Computed values

Compound  System  Method  Remark  Electric quadrupole coupling constant C_Q of the O-17 nucleus [MHz]  Quadrupolar asymmetry parameter η_Q
InGaZnO4 with an amorphous structure  O atom (bonded to 1 In and 2 Zn; to 2 In and 2 Zn without the defect; 3.97 Å from the defect) at an O vacancy (charge +2; the missing O was bonded to 1 Ga and 3 Zn; nearest metals Zn at 2.1 Å, Zn at 2.1 Å, Ga at 2.1 Å, Zn at 2.3 Å and Ga at 3.1 Å)  r²SCAN  such values missed their lab check; a learned potential made the glass  5.18  0.42